First-principles data

Q: What does r²SCAN give for germanium-site indium in Sr2Ir2GaGe (P4mm, #99) (site fraction 1/4)?
A: The near-Fermi-level density of states (DOS, window half-width ≈ 0.4 eV) is 0.426 states/eV per atom.

Q: What does r²SCAN give for Sr2Pd4ZnP3 (P-4m2)?
A: The near-Fermi-level density of states (DOS, window half-width ≈ 0.4 eV) is 0.444 states/eV per atom.

Task: estimate the r²SCAN result for beryllium-site magnesium (site 1 of 3) in Be3Zn3SeTe5 (P3m1, #156) (site fraction 1/9).
Answer: lattice parameter a 4.136 angstrom, cell parameter along the c axis 20.42 angstrom, average distance from the impurity site to the 4 nearest atoms 2.698 angstrom and atomic volume change ΔΩ/Ω_0 2.184 %

Task: estimate the HISS result for the (010) surface of Nb2Te3 (P2_1/m, #11) (t_film = 8.9 Å).
Answer: calculated energy gap 0.0 eV

Q: What does BLYP+D3(BJ) give for a (100) film of KAuBr3 (roughly 11 angstroms thick, using the ordered phase's crystallographic axes, outermost bromine atoms replaced by iodine)?
A: The calculated energy gap is 0.5 eV.

Task: estimate the PET-OMat-S (machine-learned potential) result for Ca2H3Br (P-3m1, #164).
Answer: B_0 42 GPa

Task: estimate the r²SCAN result for Ti4RuNi3 (P4/mmm).
Answer: lattice parameter a 4.268 angstrom and cell parameter along the c axis 5.987 angstrom

Task: estimate the HSE06 result for monoclinic Pt3Si.
Answer: near-Fermi-level density of states (DOS, window half-width ≈ 0.2 eV) 0.132 states/eV per atom

Q: What does HSE06 give for the (001) surface of Nb5Ru6Pt (Immm, #71) (t_film = 19.0 Å) (remark: doubtful: it includes the strain energy of another functional's geometry)?
A: The E_surf is 2.8 J m-2.

Task: estimate the PET-MAD-S 1.6 (machine-learned potential) result for Ta3PdPt2 (P4/mmm, #123).
Answer: elastic tensor component C44 118.8 GPa, ν_VRH 0.303, polycrystalline P-wave velocity 4.504 km/s, v_t (polycrystal) 2.393 km/s and elastic-constant Debye temperature T_D 315.0 K

Task: estimate the r2SCAN+D3(BJ) result for a sheet of ZrS2I2 (C2/m, #12) (4 layers thick).
Answer: ionization energy 6.2 eV

Task: estimate the LDA result for Sc3RuGa2Al2Zn (Amm2, #38) (remark: doubtful: it includes the strain energy of another functional's geometry).
Answer: enthalpy of formation -0.6 eV atom⁻¹

Q: What does PBEsol give for CrRhNi2 (P4/mmm, #123)?
A: The lattice parameter a is 3.565 angstrom and the cell parameter along the c axis is 3.623 angstrom.

Q: What does r2SCAN+SOC give for the (0001) surface of La2Pd6B (R-3m, #166) (t_film = 10.3 Å)?
A: The near-Fermi-level density of states (DOS, window half-width ≈ 0.2 eV) is 0.304 states/eV per atom.

Task: estimate the HSE06 result for the (100) surface of Nb8Sn (I4/mmm) (9.8 Å film) (remark: doubtful: it includes the strain energy of another functional's geometry).
Answer: E_surf 2.7 J m-2

Task: estimate the r²SCAN result for a neutral B vacancy in Ba2SrPt7B2 (C2/m) (36-atom cell).
Answer: average outward breathing displacement of the defect's nearest neighbours 0.006 angstrom and maximum host-atom displacement 0.136 angstrom

Q: What does r²SCAN give for carbon-site oxygen in β-Mn-type Mo3Al2C (site fraction 1/4)?
A: The lattice parameter a is 6.854 angstrom, the average distance from the impurity site to the 6 nearest atoms is 2.192 angstrom and the atomic volume change ΔΩ/Ω_0 is 0.069 %.

Q: What does PBEsol give for Hf substituting for Ca (next to 3 Ca, 1 Mg and 12 Pd) in Ca3MgPd8 (R3m) (1 in 12)?
A: The substitutional energy is 0.7 eV.

Task: estimate the PBEsol result for Sr2FeNbO6 (P21/c) (remark: not the ground state).
Answer: atomic volume 12 A^3/atom

Task: estimate the HSE06 result for Hf substituting for Y in Y2BiO2 (I4/mmm) (10% Hf).
Answer: near-Fermi-level density of states (DOS, window half-width ≈ 0.4 eV) 0.108 states/eV per atom

Q: What does PBEsol give for the (11-20) surface of YScAl2N4 (R3m, #160) (t_film = 7.8 Å)?
A: The E_surf is 2.3 J m-2.

Task: estimate the r²SCAN result for In3N2As (Cm, #8).
Answer: lattice parameter a 14.14 angstrom, b lattice parameter 3.780 angstrom and cell parameter along the c axis 8.885 angstrom

Q: What does HSE06 give for In4Al4As5PSb2 (P1, #1)?
A: The atomic volume is 27 A^3/atom.

Q: What does HSE06 give for a neutral H interstitial in VMo2 (I4/mmm) (27-atom cell)?
A: The near-Fermi-level density of states (DOS, window half-width ≈ 0.4 eV) is 0.390 states/eV per atom.